Crystal  System  Functional  Remark  Result
hydrogen-passivated Si(100)-2×1 surface with one hydrogen atom on each dimer atom  etch step (*Si)2(*SiH)SiF + HF(g) + H2O(g) → (*Si)(*SiH)SiF2 + *SiH + H2O(g) (HF breaking the Si-Si back bond, with H2O as the proton's relay; biaxially strained by +2%), 1.23 nm² supercell  HSE06-D3(BJ)//r²SCAN+rVV10 with a ωB97M-V cluster correction  not checked against measurements  co-adsorption energy of both molecules before reaction (negative if bound) -0.85 eV; reaction energy (from the separated reactants to the separated products) -0.96 eV; reaction energy (from the separated reactants to the adsorbed products, before desorption) -1.32 eV; desorption energy of the gaseous product 0.37 eV
non-crystalline SiO₂ with free OH at an areal density of 1.4 nm⁻²  etch step (*O)3Si(OH) + HF(g) + HF(g) → (*O)3SiF + HF(g) + H2O(g) (HF replacing OH, with a second HF as the proton's relay), reacting Si initially has O nearest neighbors at 1.62, 1.63, 1.65 and 1.66 Å and loses its bond to the one at 1.62 Å, 1.45 nm² cell  HSE06-D3(BJ)//r²SCAN+rVV10 with a ωB97M-V cluster correction  not checked against measurements; one patch of a glass that a learned potential made; one site of one small amorphous model; the surface is metastable, as it has a lower form  co-adsorption energy of both molecules before reaction (negative if bound) -1.30 eV; reaction energy (from the separated reactants to the separated products) -0.38 eV; reaction energy (from the separated reactants to the adsorbed products, before desorption) -0.85 eV; desorption energy of both gaseous products 0.47 eV
β-Si3N4(0001) with 6.0 OH and 6.0 NH per nm²  etch step (*N)SiF3 + HF(g) + NH3(g) → *NH + NH3(g) + SiF4(g) (HF breaking the last Si-N back bond, with NH3 as the proton's relay; once the site has reacted with 2 HF), 1.50 nm² cell  HSE06-D3(BJ)//r²SCAN+rVV10  not checked against measurements; a lower adsorbed state, with the proton already passed, may exist; a proton is already shared or passed in the adsorbed state; the surface is metastable, as it has a lower form  co-adsorption energy of both molecules before reaction (negative if bound) -1.52 eV